AgCuPd<sub>2</sub>La<sub>2</sub>Ca<sub>2</sub> (space group Cm) by MS0 (remark: doubtful: it includes the strain energy of another functional's geometry) → mixing energy relative to CaLaPdCu and CaLaPdAg in the Amm2 structure 2.287 meV/atom